Computed values

bare Cu(111) surface, reaction [C6H6N]* + Hf(OiPr)4 → OiPr* + [C6H6N]Hf(OiPr)3 (Hf(OiPr)4 = tetraisopropoxohafnium) at a full inhibitor layer of aniline (bound by aniline → C6H6N* + ½ H2; 5.4 per nm²), at a gas pressure of 10 Pa, in a 1.48 nm² simulation cell / transition-state theory on optB88-vdW//r²SCAN+rVV10 (remark: not checked against measurements; a surface atom is drawn up, over an unknown barrier; an inhibitor lifts off the surface, over an unknown barrier; an unconfirmed saddle; with estimated vibrations) / lg(k/s⁻¹) for the reaction starting from the adsorbed state, 250 °C: -1.3
Si(100)-(2×1), with one NH2 and one H on each dimer, and every NH2 on the same side of the row, reaction N-H* + Ru(EtCp)2 → N-Ru(EtCp)* + EtCpH (Ru(EtCp)2 = bis(ethylcyclopentadienyl)ruthenium) at a full inhibitor layer of butanethiol (bound by BuSH + NH2* → C4H9S* + NH3; 3.4 per nm²), less one molecule per cell,, 1.18 nm² cell, gas at 10 Pa / transition-state theory on rev-vdW-DF2//r²SCAN+rVV10 (remark: not checked against measurements; crowded by its periodic images; with estimated vibrations) / lg(k/s⁻¹) for the reaction starting from the adsorbed state, 250 °C: -20.6
amorphous MoO<sub>3</sub> with 4.1 OH/nm² (model of the native oxide on Mo), reaction Ru(tmm)(CO)3 → Ru(tmm)(CO)2* + CO (Ru(tmm)(CO)3 = tricarbonyl(trimethylenemethane)ruthenium) at a full inhibitor layer of 3-hexyne (bound by hexyne + H* → C6H11*; 2.7 per nm²), at a gas pressure of 10 Pa, in a 1.46 nm² simulation cell / transition-state theory on optB88-vdW//r²SCAN+rVV10 (remark: not checked against measurements; an unconfirmed saddle; one patch of a glass that a learned potential made; with estimated vibrations) / lg(k/s⁻¹) for the reaction starting from the adsorbed state, 250 °C: -3.8 / log k<sub>b</sub> (base 10, backward reaction, s⁻¹) at 250 °C: 9.7 / log10 of the probability of reaction per gas-surface collision at 250 °C: -15.6
amorphous HfO<sub>2</sub> with 6.7 × 10¹⁴ F atoms/cm², reaction HfCl4 → HfCl4* (between the inhibitors) at a full inhibitor layer of aniline (bound by aniline → aniline*; 3.3 per nm²), less one molecule per cell,, at a gas pressure of 10 Pa, in a 1.19 nm² simulation cell / transition-state theory on rev-vdW-DF2//r²SCAN+rVV10 (remark: not checked against measurements; a lower path may exist; from a constrained structure, not a true saddle; one patch of a glass that a learned potential made; the slab has a lower form; the top may be a constrained point on the way into the layer; with estimated vibrations) / lg(k/s⁻¹) for the reaction starting from the adsorbed state, 250 °C: 7.8
wurtzite-type CoO(0001) surface with a bridging OH coverage of 5.7 nm⁻² (model of the native oxide of Co), reaction O-H* + HfCl4 → O-HfCl3* + HCl at a full inhibitor layer of butanethiol (bound by BuSH + OH* → C4H9S* + H2O; 5.7 per nm²), less one molecule per cell,, at a gas pressure of 10 Pa, in a 1.40 nm² simulation cell / transition-state theory on rev-vdW-DF2//r²SCAN+rVV10 (remark: not checked against measurements; from a constrained structure, not a true saddle; the top may be a constrained point on the way into the layer; this method nearly closes the oxide's gap; with estimated vibrations) / lg(k/s⁻¹) for the reaction starting from the adsorbed state, 250 °C: 3.3
a-Si<sub>3</sub>N<sub>4</sub> surface bearing 4.3 NH<sub>2</sub> groups and 4.3 NH groups per nm², reaction N-H* + Ru(EtCp)2 → N-Ru(EtCp)* + EtCpH (Ru(EtCp)2 = bis(ethylcyclopentadienyl)ruthenium) at a full inhibitor layer of octylphosphonic acid (bound by OctPO3H2 + NH2* → PC8H18O3* + NH3; 4.3 per nm²), at a gas pressure of 10 Pa, in a 1.16 nm² simulation cell / transition-state theory on optB88-vdW//r²SCAN+rVV10 (remark: not checked against measurements; from a constrained structure, not a true saddle; its edge-sharing tetrahedra may be unusually reactive; one patch of a glass that a learned potential made; other bonds change too; the slab has a lower form; with estimated vibrations) / lg(k/s⁻¹) for the reaction starting from the adsorbed state, 250 °C: -67.1
bare Co(0001), reaction [C4H7O]* + MoO2Cl2 → Cl* + [C4H7O]MoO2Cl* at a full inhibitor layer of butanal (bound by butanal → C4H7O* + ½ H2; 6.1 per nm²), less one molecule per cell,, 1.47 nm² cell, gas at 10 Pa / transition-state theory on optB88-vdW//r²SCAN+rVV10 (remark: not checked against measurements; from a constrained structure, not a true saddle; the reference layer relaxed to a lower form; the top may be a constrained point on the way into the layer; with estimated vibrations) / lg(k/s⁻¹) for the reaction starting from the adsorbed state, 400 °C: 11.4
amorphous SiO<sub>2</sub> with 4.1×10¹⁴ OH/cm², reaction O-H* + Ni(dmap)2 → O-Ni(dmap)* + Hdmap (Ni(dmap)2 = bis(1-dimethylamino-2-propoxo)nickel) at a full inhibitor layer of (dimethylamino)trimethylsilane (bound by SiMe3(NMe2) + H* → SiC3H9* + C2H7N; 2.8 per nm²), at a gas pressure of 10 Pa, in a 1.45 nm² simulation cell / transition-state theory on optB88-vdW//r²SCAN+rVV10 (remark: not checked against measurements; crowded by its periodic images; from a constrained structure, not a true saddle; its electronic state is in doubt; one patch of a glass that a learned potential made; the slab has a lower form; with estimated vibrations) / lg(k/s⁻¹) for the reaction starting from the adsorbed state, 250 °C: -21.9
bare Ru(0001) surface, reaction Ta(NtBu)(NMe2)3 → Ta(NtBu)(NMe2)2* + NMe2* (Ta(NtBu)(NMe2)3 = (tert-butylimido)tris(dimethylamido)tantalum) at a full inhibitor layer of butanethiol (bound by BuSH → C4H9S* + ½ H2; 5.7 per nm²), less one molecule per cell,, at a gas pressure of 10 Pa, in a 1.57 nm² simulation cell / transition-state theory on optB88-vdW//r²SCAN+rVV10 (remark: not checked against measurements; a structure isn't fully relaxed; from a constrained structure, not a true saddle; with estimated vibrations) / lg(k/s⁻¹) for the reaction starting from the adsorbed state, 250 °C: -41.6
product state of Ru(chd)(CO)<sub>3</sub> → Ru(chd)(CO)<sub>2</sub>* + CO on amorphous Ta<sub>2</sub>O<sub>5</sub> with 4.7 OH per nm², reaction Ru(chd)(CO)2* + H2 → RuH(CO)2(chd·H)* (and then RuC8H10O2 leaves to the gas), at a gas pressure of 10 Pa, in a 1.27 nm² simulation cell / transition-state theory on ωB97M-V//r²SCAN+rVV10 (remark: not checked against measurements; a higher saddle may lie on the way; a lower path may exist; one patch of a glass that a learned potential made; the precursor's own reaction is doubtful; the saddle may be that of another motion; the slab has a lower form) / lg(k/s⁻¹) for the reaction starting from the adsorbed state, 250 °C: 3.4
bare W(110) surface, reaction Si(OH)(OtBu)3 → Si(OH)(OtBu)2* + OtBu* (Si(OH)(OtBu)3 = tris(tert-butoxy)(hydroxy)silane) at a full inhibitor layer of aniline (bound by aniline → C6H6N* + ½ H2; 2.7 per nm²), at a gas pressure of 10 Pa, in a 1.48 nm² simulation cell / transition-state theory on r²SCAN+rVV10 (remark: not checked against measurements; from a constrained structure, not a true saddle; with estimated vibrations) / lg(k/s⁻¹) for the reaction starting from the adsorbed state, 250 °C: -48.8
amorphous Al<sub>2</sub>O<sub>3</sub> with 7.2×10¹⁴ OH/cm², reaction O-H* + AlMe2(OiPr) → O-AlMe2* + iPrOH (AlMe2(OiPr) = isopropoxodimethylaluminium) at a full inhibitor layer of (dimethylamino)trimethylsilane (bound by SiMe3(NMe2) + H* → SiC3H9* + C2H7N; 2.7 per nm²), at a gas pressure of 10 Pa, in a 1.11 nm² simulation cell / transition-state theory on rev-vdW-DF2//r²SCAN+rVV10 (remark: not checked against measurements; one patch of a glass that a learned potential made; the slab has a lower form; the top may be a constrained point on the way into the layer; with estimated vibrations) / lg(k/s⁻¹) for the reaction starting from the adsorbed state, 250 °C: 3.2 / log k<sub>b</sub> (base 10, backward reaction, s⁻¹) at 250 °C: 3.6 / log10 of the probability of reaction per gas-surface collision at 250 °C: -8.9